Simulation summary

We ran DFT-LDA on In3Ga3As4Sb2 (P3m1, trigonal) (remark: doubtful: it includes the strain energy of another functional's geometry) and found that its ΔEf is -0.15 eV/atom.
When ZrAuAl (P63/mmc, hexagonal) is calculated with r2SCAN meta-GGA, the ΔEf is -0.66 eV/atom.
We ran DFT (PBEsol) on Ti5NbC3 (P31m, trigonal) and found that its ΔEf is -0.65 eV/atom.
We ran r2SCAN meta-GGA on Ti4PtAg (P4/mmm, tetragonal) and found that its ΔEf is -0.39 eV/atom.
When Hf3Zn2Ga (P4/mmm, tetragonal) is calculated with r2SCAN meta-GGA, the ΔEf is -0.27 eV/atom.
We ran r2SCAN meta-GGA on wurtzite CdO (initialized in the wurtzite phase) and found that its ΔEf is -1.18 eV/atom. In the lab, CdO (Fm-3m) shows a formation enthalpy of -254.6 kJ/mol (298 K).
When CaMgAl2 (Fm-3m, cubic) is calculated with DFT (PBEsol), the ΔEf is -0.10 eV/atom.
When Y3RhGa3Si2 (P-62m, hexagonal) is calculated with DFT (PBEsol), the ΔEf is -0.85 eV/atom.
When BeAl2Te4 (I-4, tetragonal) is calculated with PET-OMat-S (machine-learned potential), the ΔEf is -0.43 eV/atom.
When Cu3Zn2Al (Cmmm) is calculated with DFT (PBEsol), the ΔEf is -0.15 eV/atom.
We ran DFT (PBEsol) on Sr5Ca3Ru2N8 (P1, triclinic) and found that its ΔEf is -0.60 eV/atom.
We ran DFT-LDA on TiW2Pt (Ama2) and found that its ΔEf is -0.31 eV/atom.
We ran HSE06 hybrid DFT on HfNi4 (I4/m, tetragonal) and found that its ΔEf is -0.20 eV/atom.
When Na2AlInH8 (Amm2) is calculated with PBEsol+SOC (remark: doubtful: it includes the strain energy of another functional's geometry), the ΔEf is -0.05 eV/atom.
We ran MS-B86bl on Cd2Hg5Te7 (R3m, rhombohedral) (remark: doubtful: it includes the strain energy of another functional's geometry) and found that its ΔEf is -0.28 eV/atom.
We ran r2SCAN+rVV10 on TiWSSe3 (P3m1, trigonal) and found that its ΔEf is -0.88 eV/atom.
When RbCdAsF6 (P312) is calculated with DFT (PBEsol), the ΔEf is -2.25 eV/atom.
When TiTaVRh (F-43m, cubic) is calculated with r2SCAN meta-GGA, the ΔEf is -0.35 eV/atom.
When In6P3Sb2As (C2/m, monoclinic) is calculated with DFT (PBEsol), the ΔEf is -0.01 eV/atom.
We ran r2SCAN meta-GGA on GaAl4N5 (R3m, rhombohedral) and found that its ΔEf is -1.47 eV/atom.
We ran r2SCAN+D3(BJ) on Sc6WO12 (R-3) and found that its ΔEf is -3.61 eV/atom. In the lab, it shows a formation enthalpy of -6577.2 kJ/mol, or -3.5878 eV/atom.
When HfTiCSi (Pmn21, orthorhombic) is calculated with DFT (PBEsol), the ΔEf is -0.56 eV/atom.
We ran DFT (PBEsol) on CsRb3TlBr5 (P1, triclinic) and found that its ΔEf is -1.67 eV/atom.
We ran HSE06 hybrid DFT on Ti2AgH2 (I4/mmm, tetragonal) and found that its ΔEf is -0.24 eV/atom.
When AgCd2GaTe4 (I-42m, tetragonal) is calculated with AM05, the ΔEf is -0.33 eV/atom.
We ran OFR2 on ReRhCoSi (F-43m, cubic) and found that its ΔEf is 0.19 eV/atom.
We ran optB86b-vdW on VWSe2Te2 (P3m1) (remark: doubtful: it includes the strain energy of another functional's geometry) and found that its ΔEf is -0.39 eV/atom.
We ran DFT-LDA on HgMgS2 (P3m1, trigonal) and found that its ΔEf is -0.89 eV/atom.
We ran r2SCAN meta-GGA on Mg2SrBr6 (P-62m) and found that its ΔEf is -1.80 eV/atom.
When Sr2Si3GeO10 (P-1, triclinic) is calculated with PBEsol+D3 (remark: doubtful: it includes the strain energy of another functional's geometry), the ΔEf is -2.82 eV/atom.
When Sc3GaO (Pmmm) is calculated with r2SCAN meta-GGA, the ΔEf is -1.57 eV/atom.
When Pb3HgSeTe3 (Amm2) is calculated with mBEEF, the ΔEf is -0.35 eV/atom.